pristine TiC(100), ordered monolayer of the thiol C8H18S (R-SH → RS* + ½ H2, R = octyl), 5.36 molecules/nm², 1 per cell
functional: rev-vdW-DF2
remark: this kind of calculation missed its lab check
monolayer height, measured from the uncoated surface's highest atom to the molecules' highest atom with H omitted: 11.2 Å

bare β-Ga2O3(010), ordered monolayer of the phosphonic acid C12H27O3P (R-PO(OH)2 → RPO3H* + H*, R = dodecyl, H* on a surface anion), 4.37 molecules/nm², 3 per cell
functional: rev-vdW-DF2
remark: this kind of calculation missed its lab check; protons moved, so the layer isn't quite the equation's product
monolayer height, measured from the uncoated surface's highest atom to the molecules' highest atom with H omitted: 14.9 Å

clean Ta(110), ordered monolayer of the phosphonic acid C18H39O3P (R-PO(OH)2 → RPO3* + H2, R = octadecyl), 5.21 molecules/nm², 2 per cell
functional: rev-vdW-DF2
remark: this kind of calculation missed its lab check
monolayer height, measured from the uncoated surface's highest atom to the molecules' highest atom with H omitted: 23.6 Å

clean Cu(100), ordered monolayer of the carboxylic acid C12H25NO2 (R-COOH → RCOO* + ½ H2, R = 11-aminoundecyl), 5.26 molecules/nm², 2 per cell
functional: rev-vdW-DF2
remark: this kind of calculation missed its lab check
monolayer height, measured from the uncoated surface's highest atom to the molecules' highest atom with H omitted: 15.6 Å

clean Pt(111), ordered monolayer of the phosphonic acid C12H27O3P (R-PO(OH)2 → RPO3H* + ½ H2, R = dodecyl), 5 molecules/nm², 1 per cell
functional: rev-vdW-DF2
remark: this kind of calculation missed its lab check; includes a rearrangement of the surface
monolayer height, measured from the uncoated surface's highest atom to the molecules' highest atom with H omitted: 16.2 Å